DFT results

Calculations on Mg2Au9Zn (P4/mmm) with vdW-DF3-opt2 (remark: doubtful) yield a N(E) within ~0.4 eV of EF of 0.286 states/eV per atom.
With PBEsol, we obtain for a neutral chromium-on-aluminum antisite defect (Cr_Al) in La3CrAl3Ge2 (P31m) (27-atom supercell) (remark: doubtful) a N(E) within ~0.4 eV of EF of 0.490 states/eV per atom, a spin polarization around the Fermi energy of -7.76 %, a M_tot per cell of 4.784 μ_B and a maximum local spin moment of 2.978 μ_B.
With MS-PBEl, we obtain for the neutral aluminum vacancy (V_Al) (8-fold site) in Ni3Cu3Al2 (R3m) (32-atom supercell) a N(E) within ~0.4 eV of EF of 0.580 states/eV per atom.
Calculations on NaCl-type lanthanum monotelluride with LAK yield a N(E) within ~0.4 eV of EF of 0.617 states/eV per atom.
Calculations on a neutral Ti vacancy in TiFe4In (F-43m) (24-atom cell) with r²SCAN (remark: doubtful) yield a N(E) within ~0.4 eV of EF of 0.715 states/eV per atom, a spin polarization around the Fermi energy of -33.07 %, a M_tot per cell of 34.53 μ_B and a maximum local spin moment of 2.551 μ_B.
With SOGGA, we obtain for Ta2NbIr (P42/mmc) a N(E) within ~0.4 eV of EF of 0.636 states/eV per atom.
Calculations on the neutral gallium vacancy (V_Ga) (4-fold site) in SrPtNiGa2 (P4/nmm) (30-atom supercell) with HSE06 yield a N(E) within ~0.4 eV of EF of 0.392 states/eV per atom.
With vdW-DF3-opt2, we obtain for the neutral hafnium vacancy (V_Hf) (site 2 of 2) in MgHf4S8 (C2/m) (26-atom supercell) a N(E) within ~0.4 eV of EF of 0.029 states/eV per atom.
Calculations on Hg substituting for Ag (site 2 of 2) in Ag3CuZn12 (P4/mmm) (16.7% Hg) with PBEsol (remark: doubtful: the k-mesh, or the interpolation on it, may be too coarse) yield a N(E) within ~0.4 eV of EF of 0.298 states/eV per atom.
With r²SCAN, we obtain for Mo4As5P (Cm) a N(E) within ~0.4 eV of EF of 0.406 states/eV per atom and an enthalpy of mixing ΔH_mix from the C2/m end members Mo2P3 and Mo2As3 of -1.978 meV per atom.
With r²SCAN+SOC, we obtain for carbon-site boron (B_C) (site 4 of 7) in Hf3Ta3NbC7 (P1) (on 1 of 14 sublattice sites) a N(E) within ~0.4 eV of EF of 0.251 states/eV per atom.
With r²SCAN, we obtain for a neutral Pd interstitial in BaPdBiSb (P21/m) (32-atom cell) a N(E) within ~0.4 eV of EF of 0.370 states/eV per atom.